## monoclinic vanadium oxide (VO2) in C2/m, monoclinic
r²SCAN+U results
elastic stiffness C46: -6.7 GPa

## orthorhombic FeNi2 intermetallic in Immm, orthorhombic
DFT-r2SCAN results
elastic stiffness C11: 302 GPa
elastic stiffness C12: 188 GPa
elastic stiffness C13: 94.6 GPa
elastic stiffness C22: 273 GPa
elastic stiffness C23: 181 GPa
elastic stiffness C33: 338 GPa

## orthorhombic Sc5Ru6Sn intermetallic in Cmmm, orthorhombic
DFT-r2SCAN results
elastic stiffness C44: 61.3 GPa
elastic stiffness C55: 59.6 GPa
elastic stiffness C66: 84.6 GPa

## monoclinic MgZn2TeO6 in C2/c, monoclinic
DFT-r2SCAN results
elastic stiffness C46: 5.5 GPa

## monoclinic Pd4Pt3Cu2 intermetallic in C2/m, monoclinic
DFT-r2SCAN results
elastic stiffness C44: 88.4 GPa
elastic stiffness C55: 97.2 GPa
elastic stiffness C66: 83.2 GPa
elastic stiffness C15: -8.2 GPa
elastic stiffness C25: 6.3 GPa
elastic stiffness C35: -6.2 GPa

## orthorhombic Sr2FeGe2O7 in P2_12_12, orthorhombic
r²SCAN+U results
elastic stiffness C44: 21.5 GPa
elastic stiffness C55: 29.0 GPa
elastic stiffness C66: 37.9 GPa

## triclinic C2H8Ag2ClN5O3S2 in P-1, triclinic
r²SCAN+rVV10 results
elastic stiffness C11: 36.1 GPa
elastic stiffness C12: 15.9 GPa
elastic stiffness C13: 19.0 GPa
elastic stiffness C22: 23.1 GPa
elastic stiffness C23: 18.9 GPa
elastic stiffness C33: 40.8 GPa

## orthorhombic lanthanum copper indium selenide (La2CuInSe5) in Pnma, orthorhombic
DFT-r2SCAN results
elastic stiffness C11: 105 GPa
elastic stiffness C12: 48.4 GPa
elastic stiffness C13: 46.6 GPa
elastic stiffness C22: 134 GPa
elastic stiffness C23: 48.5 GPa
elastic stiffness C33: 98.4 GPa